| formula | symmetry | case | functional | remark | result | experiment |
|---|---|---|---|---|---|---|
| trigonal Hf2TiSe4Te2 | P3m1, No. 156 | (0001)-plane biaxial strain: +2.4% | r²SCAN+D3(BJ) | doubtful | DOS within ~0.2 eV of EF 0.097 states/eV per atom | - |
| AlInB2Sb4 | P222 | - | PBEsol | - | calculated electronic band gap 0.00 eV | - |
| rock-salt NbC | Fm-3m | +0.8% biaxial strain in the (001) plane | PBEsol | - | density 7.814 g/cm3; mean NN distance 2.218 Å; shortest Nb–neighbor distance in the first coordination shell 2.218 Å; distance from Nb to its farthest first-shell neighbor 2.242 Å; strain perpendicular to the (001) plane -0.273 % | unstrained NbC (cubic, Fm-3m): density = 7.82 g/cm³ (theoretical (fully dense)) |
| rhombohedral Zr4WC5 | R-3m, No. 166 | - | PBEsol | - | DOS within ~0.2 eV of EF 0.238 states/eV per atom | - |
| rhombohedral AgInO2 (silver indium oxide) | R-3m, No. 166 | 20 GPa | PBE | - | lattice constant a 3.173 Å; cell length c 16.68 Å; density 8.725 g/cm3; mean NN distance 2.235 Å; mean distance between the silver site and the 6 closest atoms 2.452 Å | - |
| Na3CuO3 | P42/mnm | +0.75% biaxial strain in the (110) plane | B3LYP | - | calculated electronic band gap 3.03 eV | - |
| calcite (calcium carbonate) | - | strained +1.5% in shear between [1-100] and [0001] | r2SCAN | - | mean NN distance 1.504 Å; shortest O–neighbor distance in the first coordination shell 1.291 Å; distance from O to its farthest first-shell neighbor 1.291 Å | - |
| trigonal ordered HgS0.5Se0.5 | P3m1, No. 156 | (0001)-plane biaxial strain: -1.2% | PET-OMat-S (machine-learned potential) | - | mean atomic volume 28.5 Å^3/atom | - |
| Nb2AlC MAX phase | P6_3/mmc, No. 194 | 3 GPa | PBE | - | (V − V0)/V0 -1.645 % | - |
| tetragonal HfZrNb2O8 | P-4m2, No. 115 | (001)-plane biaxial strain: +1.5% | PBE | - | strain perpendicular to the (001) plane -0.687 % | - |
| trigonal Au3Pd2Cu2Al2 | P3m1, No. 156 | +1.5% axial strain along [0001] at fixed cross-section | PBEsol | - | mean NN distance 2.593 Å; shortest Au–neighbor distance in the first coordination shell 2.570 Å; distance from Au to its farthest first-shell neighbor 3.139 Å | - |
| In3GaSe3S | P3m1 | +1.2% biaxial strain in the (0001) plane | PBE+D3(BJ) | - | strain energy per atom 2.031 meV per atom; ⟨σ∥⟩ (tension positive) 0.967 GPa | - |
| rhombohedral LaLuAl2O6 | R32, No. 155 | 8 GPa | PBE | - | lattice constant a 5.284 Å; cell length c 12.79 Å; density 7.473 g/cm3; mean NN distance 1.972 Å; mean distance between the lutetium site and the 3 closest atoms 2.234 Å | - |
| La2FeGaO6 | R-3 | on the lattice of La2FeAlO6 | r2SCAN | - | net magnetization 0.50 μB per atom | - |
| monoclinic Mg4HfSiO8 | C2/m, No. 12 | +2% axial strain in the [010] direction | HSE06@PBE | - | calculated electronic band gap 5.05 eV | - |
| Na6AsPO8 | P23 | at 2.5 GPa | PBE | doubtful | hole effective mass mh* harmonically averaged over directions 4.256 mₑ | - |
| monoclinic W3Ti2Si4 | C2/m, No. 12 | - | r2SCAN | - | density 9.673 g/cm3; mean NN distance 2.571 Å; lattice constant a 12.30 Å; cell length b 4.586 Å; cell length c 4.801 Å; interaxial angle β in the conventional cell 105.6 degrees | - |
| As2Se3 | C2/m | +1.5% biaxial strain in the (100) plane | PBE+D3(BJ) | - | strain energy per atom 3.070 meV per atom; ⟨σ∥⟩ (tension positive) 1.446 GPa | - |
| hexagonal ZrWN2 | P-6m2, No. 187 | +3% axial strain along [0001] at fixed cross-section | PBE | - | calculated electronic band gap 0.00 eV | - |
| trigonal WMo2 | P-3m1, No. 164 | +3% axial strain along [0001] at fixed cross-section | EAM (force field) | - | min. optical phonon freq. at Γ (imag. as negative) 159.3 cm⁻¹ | - |
| monoclinic InGaS3 | C2/m, No. 12 | - | r2SCAN | - | conduction-band effective mass 0.15 mₑ | - |
| tetragonal LaInV2O8 | I-4m2, No. 119 | keeping the LaYV2O8 lattice | PBE | doubtful | hole effective mass mh* harmonically averaged over directions 4.199 mₑ | - |
| orthorhombic Li2MnF4 | Cmmm, No. 65 | - | PBEsol | - | modulus of rigidity (Hill average) 22.42 GPa; VRH-averaged elastic modulus E 60.56 GPa; largest local magnetic moment (spin contribution) 4.547 Bohr magnetons | - |
| monoclinic Fe6ZnSi | P2/m, No. 10 | - | TPSS | - | net magnetization 1.68 μB per atom | - |